amorphous Zn2SiO4 with one added Li atom, midgap Fermi level
functional: HSE06 on r²SCAN geometries
remark: not checked against measurements; a learned potential made the glass
most stable charge state: 1 e

extra Cu atom in hydrogenated amorphous silicon carbide (SiC:H) with 42% H, midgap Fermi level
functional: r²SCAN+rVV10 on r²SCAN geometries
remark: not checked against measurements; the glass is a bond-switching model; no lower charge was tried
most stable charge state: -1 e

amorphous InGaZnO4 with one added Tl atom, midgap Fermi level
functional: r²SCAN+rVV10 on r²SCAN geometries
remark: not checked against measurements; a learned potential made the glass; the cell was lower at charge +2, which isn't counted; charge or spin leaves the guest in some cells
most stable charge state: 1 e

additional Na atom in BPSG containing three B and two P atoms for every 14 Si atoms, midgap Fermi level
functional: HSE06 on r²SCAN geometries
remark: not checked against measurements; the glass is a bond-switching model
most stable charge state: 1 e

amorphous ZnSnO3 with one added Cu atom, midgap Fermi level
functional: r²SCAN+rVV10 on r²SCAN geometries
remark: not checked against measurements; a learned potential made the glass
most stable charge state: 2 e

extra Mo atom in organosilicate glass (SiCOH) with one methyl group to three Si, midgap Fermi level
functional: r²SCAN+rVV10 on r²SCAN geometries
remark: not checked against measurements; the glass is a bond-switching model; a higher charge may be more stable
most stable charge state: 1 e

Li_i in a-SiOCN:H (11% H), midgap Fermi level
functional: HSE06 on r²SCAN geometries
remark: not checked against measurements; the glass is a bond-switching model
most stable charge state: 1 e

amorphous SiO2 with one added Mo atom, midgap Fermi level
functional: DFT-r2SCAN
remark: not checked against measurements; a learned potential made the glass
most stable charge state: 1 e

extra Mg atom in densified amorphous SiO2, midgap Fermi level
functional: HSE06 on r²SCAN geometries
remark: not checked against measurements; the glass is a bond-switching model
most stable charge state: 2 e

amorphous SiO2 with one added La atom, midgap Fermi level
functional: PBEsol on r²SCAN geometries
remark: not checked against measurements; a learned potential made the glass
most stable charge state: 1 e

interstitial In atom in organosilicate glass (SiCOH) with a single methyl group per Si, midgap Fermi level
functional: PBEsol on r²SCAN geometries
remark: not checked against measurements; the glass is a bond-switching model
most stable charge state: 1 e

sp²-bonded a-BN with one extra Al atom, midgap Fermi level
functional: DD-PBE0 on r²SCAN geometries
remark: not checked against measurements; the glass is a bond-switching model
most stable charge state: 1 e

an extra Al atom in amorphous La2Si2O7, Fermi level at mid-gap
functional: r²SCAN+rVV10 on r²SCAN geometries
remark: not checked against measurements; a learned potential made the glass
most stable charge state: 3 e

Si in Fd-3m, no. 227, positive (interstitial-type) Frank partial with an H interstitial, Burgers vector 1/3⟨111⟩, line along ⟨110⟩, fault plane (111), core structure: 5/7 ring, with every atom fourfold, one defect per 15.4 Å of line
functional: HSE06 on r²SCAN geometries
remark: not checked against measurements
most stable charge state (at the core, Fermi level at mid-gap): 0.00 e
most stable charge state (in the bulk, Fermi level at mid-gap): 1 e
transition level above the bulk valence band (+1/0, at the core): 0.54 eV
transition level above the bulk valence band (+1/-1, in the bulk): 0.81 eV

interstitial Mg in organosilicate glass (SiCOH) with CH2 making up a quarter of the inter-silicon bridges, midgap Fermi level
functional: r²SCAN+rVV10 on r²SCAN geometries
remark: not checked against measurements; the glass is a bond-switching model; no lower charge was tried
most stable charge state: 0.00 e

amorphous Ga2O3 with one added Na atom, midgap Fermi level
functional: PBEsol on r²SCAN geometries
remark: not checked against measurements; a learned potential made the glass
most stable charge state: 1 e

an extra Cu atom in amorphous Ga2O3, Fermi level at mid-gap
functional: DFT-r2SCAN
remark: not checked against measurements; a learned potential made the glass
most stable charge state: 2 e

amorphous CaMgSi2O6 with one added Co atom, midgap Fermi level
functional: PBEsol on r²SCAN geometries
remark: not checked against measurements; a learned potential made the glass
most stable charge state: 2 e

GaN in P63mc, no. 186, phosphorus on the nitrogen sublattice at a threading screw dislocation with b = [0001], b = [0001], line direction [0001], lowest-energy core found, one defect every 10.4 Å along the line
functional: HSE06 on r²SCAN geometries
remark: not checked against measurements
most stable charge state (at the core, Fermi level at mid-gap): 2 e
most stable charge state (in the bulk, Fermi level at mid-gap): 0.00 e
transition level above the bulk valence band (+2/0, at the core): 1.81 eV
transition level above the bulk valence band (+1/0, in the bulk): 0.04 eV

amorphous LaAlO3 with one added Zn atom, midgap Fermi level
functional: DD-PBE0 on r²SCAN geometries
remark: not checked against measurements; a learned potential made the glass
most stable charge state: 2 e

an extra Cu atom in amorphous TiO2, Fermi level at mid-gap
functional: r²SCAN+rVV10 on r²SCAN geometries
remark: not checked against measurements; a learned potential made the glass
most stable charge state: 2 e

amorphous La2Hf2O7 with one added Cu atom, midgap Fermi level
functional: HSE06 on r²SCAN geometries
remark: not checked against measurements; a learned potential made the glass
most stable charge state: 1 e

amorphous La2O3 with one added Mo atom, midgap Fermi level
functional: DFT-r2SCAN
remark: not checked against measurements; a learned potential made the glass
most stable charge state: 5 e

amorphous SiO2 with one added Bi atom, midgap Fermi level
functional: PBEsol on r²SCAN geometries
remark: not checked against measurements; a learned potential made the glass
most stable charge state: 1 e